First-principles data

PBE+U gives Mn3FeCr2O8 (R-3m, #166) a cell length a of 6.135 Å and a lattice parameter c of 14.90 Å. DFT-PBEsol gives SnGe (Pmma, #51) a volume per atom of 28.6 A^3/atom. PET-OMat-S (machine-learned potential) predicts that Cr4TiVC4 (C2/m, #12) (remark: without LO-TO splitting) has an ω_max(Γ) of 700 cm-1. DFT-PBE gives MnO (R-3m, #166) (-3% biaxial strain in the (0001) plane, other dimensions held) an average distance from each atom to its closest neighbor of 2.174 Å, a min. Mn–1NN distance of 2.174 Å and a distance from manganese to the furthest atom in its first coordination sphere of 2.174 Å. PET-OMAD-S (machine-learned potential) predicts that Na2TaNbS6 (P4/m, #83) (at 6 GPa) has a volume per atom of 19.0 A^3/atom. DFT-PBE predicts that cubic PbZrO3 (Pm-3m, #221) (remark: doubtful: it includes the strain energy of another functional's geometry) has a ΔHf of -2.43 eV/atom. DFT-PBEsol predicts that Hg2ZnTe3 (C2) (+2% biaxial strain in the (100) plane) (remark: without LO-TO splitting) has an ω_max(Γ) of 193 cm-1. DFT-PBE gives InBNP (P3m1) (at 5 GPa) a G_Hill of 74.94 GPa, a Young's modulus E in the Hill approximation of 192.2 GPa, a C11 of 260.4 GPa, a C12 of 82.39 GPa, a C13 of 64.53 GPa and a C33 of 393.7 GPa. DFT-PBEsol gives Pt2Pb7Sn (Cm) (+1% biaxial strain in the (001) plane, other dimensions held) (remark: doubtful: the k-mesh, or the interpolation on it, may be too coarse) an electronic density of states near the Fermi level (within about 0.2 eV) of 0.541 states/eV per atom. DFT-PBEsol gives TiNiSi2 (P4/mmm, #123) (+0.8% uniaxial strain along [001]) an electronic density of states near the Fermi level (within about 0.2 eV) of 0.485 states/eV per atom, a Fermi-surface average of vF of 4.251 10⁵ m/s, a strain energy per atom of 0.470 meV atom⁻¹ and a uniaxial stress (tension positive) of 1.653 GPa. GLLB-SC predicts that MgO has an effective mass of electrons of 0.41 m_e. DFT-PBE predicts that AlB2P2Sb (P3m1) (on the lattice of AlB2P2As) has a bulk modulus K of 146 GPa. DFT-PBE predicts that CrMoC2 (P4/mmm, #123) has a ΔHf of 0.10 eV/atom. GLLB-SC predicts that ScGa2BN4 (Pm) has an effective mass of electrons of 0.27 m_e. SevenNet-0 (machine-learned potential) predicts that CSi9 (Cm) has a volume per atom of 18.0 A^3/atom. SevenNet-l3i5 (machine-learned potential) predicts that MgCdTe2 (I-42d) has a ΔHf of -0.68 eV/atom.